Computed values

| compound | case | method | remark | specific resistance [fΩ m²] | mean electron reflectance for upward incidence from the lower Ru [%] | averaged electron reflection probability from the overlying HfSi2 side [%] | Landauer conductance per unit area [×10¹⁵ S/m²] |
|---|---|---|---|---|---|---|---|
| hcp Ru(0001) / C49 HfSi2(001) junction | listed from the bottom up, matched at 17:4 surface cells, strained by up to 1.8%, each crystal's close-packed rows turned from the last one's by 11° | LAK + Landauer transport | the same calculation in r2SCAN missed its lab check on sharp joins of pure metals; an idealized interface; may not be converged | 3.44 | 88.1 | 51.6 | 0.2029 |